Ca2IrInN (space group P4/mmm, no. 123); HISS; theoretical E_gap: 0.00 eV
Hg2Zn3S2Te3 (space group R3m, no. 160), +3% shear strain between [1-100] and [11-20]; optB88-vdW; theoretical E_gap: 0.00 eV
B19 WIr (space group Pmma, no. 51); SCAN+rVV10; theoretical E_gap: 0.00 eV
CdS (space group P63mc); OFR2; theoretical E_gap: 1.20 eV; vs measured: CdS (wurtzite, zincblende): band gap = 2.42 eV (300 K, direct)
SiGe (space group Pmma, no. 51), at 1 GPa; hybrid DFT (HSE06); theoretical E_gap: 0.93 eV; vs measured: Si0.5Ge0.5 (alloy, amorphous): optical gap = 1.45 eV (film, hydrogenated a-Si,Ge:H, about 50 at.% Ge, glow discharge, Tauc plot)
anti-rutile Ti2N, -3% biaxial strain in the (110) plane, other dimensions held; hybrid DFT (HSE06); theoretical E_gap: 0.00 eV
TlBiCl6 (space group P312, no. 149), on the lattice of InBiCl6; HSE06+D3; theoretical E_gap: 2.99 eV
V4SnN2O (space group P-6m2, no. 187); hybrid DFT (HSE06); theoretical E_gap: 0.00 eV